Simulation summary

Task: estimate the PET-MAD-S 1.6 (machine-learned potential) result for AgRb2GaF6 (P-3m1, trigonal) (remark: without LO-TO splitting).
Answer: highest zone-center phonon frequency 503 cm⁻¹

Q: What does r2SCAN meta-GGA give for CoPd3 (P4/mmm, tetragonal) (-1% biaxial strain in the (001) plane) (remark: without LO-TO splitting)?
A: The highest zone-center phonon frequency is 244 cm⁻¹.

Task: estimate the r2SCAN meta-GGA result for CuPS3 (P42/mnm, tetragonal) (+2.4% uniaxial strain along [001]) (remark: without LO-TO splitting).
Answer: highest zone-center phonon frequency 567 cm⁻¹

Task: estimate the HSE06 hybrid DFT result for WZnAl2 (I-4m2, tetragonal) (at 10 GPa) (remark: without LO-TO splitting).
Answer: highest zone-center phonon frequency 394 cm⁻¹